Computed values

| Compound | Space group | Case | Method | Remark | Result |
|---|---|---|---|---|---|
| beta-trisilicon tetranitride | P63/m | nearest-neighbor H_i–Si_N pair, N site type: 3 × Si at mean 1.73 Å, spin polarization 0 μB at q = +2 and 1 μB at q = +1, metastable minimum used for q = +1 | HSE06 | one charge is never the lowest (negative U); the pair isn't bound at some charges; such barriers missed their lab check, and real ones can be far lower | classical activation energy for electron capture at charge +2, from the CC diagram 2.22 eV; ΔEb for e⁻ capture (Marcus), initial charge state +2 0.49 eV; ΔEb for hole capture, q = +1 (classical, from potential energy curves along the configuration coordinate) 0.56 eV; Eb (Marcus), hole capture, q = +1 0.61 eV |
| alpha-aluminium oxide | R-3c | nearest-neighbor H_i–Si_Al pair, total magnetization (μB): 0 for q = 0, 1 for q = -1 | HISS | from an extrapolated curve; such barriers missed their lab check, and real ones can be far lower | classical activation energy for electron capture at charge 0, from the CC diagram 0.01 eV |
| diamond cubic Si | Fd-3m | C on Si's site next to interstitial Cr, net spin 5 μB at charge +1 and 4 μB at charge 0, in a metastable form at charge +1 | r2SCAN | the pair isn't bound at some charges; the carrier changes its orbital on the way; from an extrapolated curve; such barriers missed their lab check, and real ones can be far lower | classical activation energy for electron capture at charge +1, from the CC diagram 0.01 eV; ΔEb for e⁻ capture (Marcus), initial charge state +1 0.01 eV; Eb (Marcus), hole capture, q = 0 0.04 eV |
| α-quartz SiO2 | P3221 | N on O's site next to interstitial F, net spin 1 μB at charge -1 and 0 μB at charge -2 | HISS | it has rearranged away from the named sites; the pair isn't bound at some charges; one vibration describes it poorly; such barriers missed their lab check, and real ones can be far lower | classical activation energy for electron capture at charge -1, from the CC diagram 0.39 eV; ΔEb for e⁻ capture (Marcus), initial charge state -1 0.22 eV |
| 4H-carborundum | P63mc | nearest-neighbor Ge_Si–Al_Si pair, hh configuration (hexagonal Si site + hexagonal Si site), total magnetic moment 1 μB for q = 0 and 0 μB for q = -1 | DD-r2SCAN | the pair isn't bound at some charges; from an extrapolated curve; such barriers missed their lab check, and real ones can be far lower | ΔEb for hole capture, q = -1 (classical, from potential energy curves along the configuration coordinate) 0.05 eV |
| zincblende gallium monophosphide | F-43m | vanadium on the gallium site, total magnetization (μB): 2 for q = 0, 3 for q = -1 | HSE06 | from an extrapolated curve; such barriers missed their lab check, and real ones can be far lower | classical activation energy for electron capture at charge 0, from the CC diagram 0.33 eV |
| boron nitride (BN) | F-43m | point defect Va_N, total magnetization (μB): 1 for q = +2, 0 for q = +1 | DD-r2SCAN | such barriers missed their lab check, and real ones can be far lower | ΔEb for hole capture, q = +1 (classical, from potential energy curves along the configuration coordinate) 0.00 eV; Eb (Marcus), hole capture, q = +1 0.00 eV |
| monoclinic HfO2 | P21/c | S on O's site next to a vacancy of O, on the O site with 3 Hf neighbours at a mean 2.08 Å and the O site with 3 Hf neighbours at a mean 2.08 Å, net spin 0 μB at charge +2 and 1 μB at charge +1, in a metastable form at charge +1 | r2SCAN | it has rearranged away from the named sites; the host also self-traps holes; such barriers missed their lab check, and real ones can be far lower | ΔEb for hole capture, q = +1 (classical, from potential energy curves along the configuration coordinate) 1.39 eV; Eb (Marcus), hole capture, q = +1 1.65 eV |
| alpha-gallium mononitride | - | nearest-neighbor Va_Ga–Al_Ga pair, total magnetization (μB): 2 for q = -1, 1 for q = -2 | HISS | from an extrapolated curve; such barriers missed their lab check, and real ones can be far lower | classical activation energy for electron capture at charge -1, from the CC diagram 0.42 eV; ΔEb for hole capture, q = -2 (classical, from potential energy curves along the configuration coordinate) 0.99 eV |
| hafnium zirconate (HfZrO4) | Pc | point defect N_O, O site, 2 Hf + 1 Zr neighbours at a mean 2.11 Å, net moment 1 μB at charge 0 and 0 μB at charge -1, metastable form at charge -1 | HISS | one charge is never the lowest (negative U); such barriers missed their lab check, and real ones can be far lower | classical activation energy for electron capture at charge 0, from the CC diagram 1.05 eV; ΔEb for e⁻ capture (Marcus), initial charge state 0 0.90 eV |
| bixbyite indium sesquioxide | - | point defect Te_O, net spin moment: 1 μB for charge +3, 0 μB for charge +2, metastable defect configuration for charge +3 | HISS | it has rearranged away from the named sites; one charge is never the lowest (negative U); one vibration describes it poorly; the host also self-traps holes; such barriers missed their lab check, and real ones can be far lower | ΔEb for hole capture, q = +2 (classical, from potential energy curves along the configuration coordinate) 0.00 eV; Eb (Marcus), hole capture, q = +2 0.00 eV |
| beta-gallia | C2/m | nearest-neighbor O_i–H_i pair, net spin moment: 1 μB for charge 0, 0 μB for charge -1, metastable defect configuration for charge 0 | r2SCAN | one charge is never the lowest (negative U); the host also self-traps holes; from an extrapolated curve; such barriers missed their lab check, and real ones can be far lower | ΔEb for hole capture, q = -1 (classical, from potential energy curves along the configuration coordinate) 0.00 eV |